[r2SCAN+rVV10 with HSE06 band edges] O1-NiO2, fluorine replacing oxygen (FO): unpaired-spin count for q = +1 = 0.00, unpaired-spin count for q = 0 = 1, unpaired-spin count for q = -1 = 2
[r2SCAN with HSE06 band edges] Ca5Ge3O11 [P-1], fluorine replacing oxygen (FO), on the 2i (0.29, 0.99, 0.1) site: FWHM at 300 K of the luminescence from hole capture by a centre of charge -1 = 0.76 eV
[r2SCAN+rVV10] MnInSn2Se5 [Cmc21]: energy of exfoliation = 32.6 meV/Å², exfoliation energy E_exf = 90 meV per atom, exfoliation energy without layer relaxation = 48.6 meV/Å²
[r2SCAN with HSE06 band edges] γ-Si3N4 [Fd-3m], P on Si's site, site 8a at 0.12 0.12 0.12, in the growth that favours it most: midgap formation energy = 0.71 eV
[r2SCAN+rVV10] RhPoBr [C2/m]: closest Rh–Br contact distance = 2.64 angstrom, closest Rh–Po contact distance = 2.65 angstrom
[PBE0] bixbyite In2O3 [Ia-3], zirconium-carbon pair (ZrIn–CO) (remark: C_O–Zr_In(+2) has rearranged away from the named sites): (+2/0) level relative to the valence band maximum = 2.87 eV
[DFT-r2SCAN] B11 CuTi (101), outermost layer a half layer of Ti, subsurface Cu: work function = 3.71 eV
[r2SCAN with HSE06 band edges] Ag3P11 [Cm], nitrogen replacing phosphorus (NP), 2a site (0.81, 0, 0.04), most favorable growth conditions for the defect: defect formation energy at the valence band maximum (q = 0) = 1.33 eV, defect formation energy at the valence band maximum (q = -1) = 2.92 eV, defect formation energy at the valence band maximum (q = -2) = 4.11 eV
[DFT-HSE06] SnS0.9Se0.1 [Pnma], chemically disordered alloy: gap from the valence-band maximum to the Γ-point conduction-band edge = 1.47 eV, band gap from the valence band maximum to the conduction band edge near k = (0, 0.49, 0.12) = 1.50 eV
[DFT-HSE06] CdHgMg2Se4 [I-42m], hydrogen interstitial (H_i) (remark: further charges may be stable): (+1/-1) level relative to the valence band maximum = 1.87 eV, (+1/-1) level's depth below the conduction band minimum = 0.11 eV
[DFT-r2SCAN] rutile GeO2, diffusion of interstitial titanium, q = +4 (remark: In r2SCAN a form with the displaced host atom further from the guest, or the host further rearranged, lies up to 0.3 eV below the lowest compact form): migration energy (E_m) parallel to [0 0 1] = 0.89 eV, upper-bound estimate of the three-dimensional migration energy barrier = 0.95 eV
[DFT-r2SCAN] ZnBa2O3 (10-1) [C2/c], outermost layer BaZn, subsurface BaO2: specific surface energy = 0.63 J m-2